Simulation summary

r2SCAN meta-GGA predicts that BaPd2Ga in P63/mmc has a density of states within about 0.2 eV of the Fermi level of 0.453 states/eV per atom. r2SCAN+rVV10 gives lead on the aluminum site in orthorhombic Al2AuCa in Cmcm (1 in 16) a density of states within about 0.4 eV of the Fermi level of 0.278 states/eV per atom.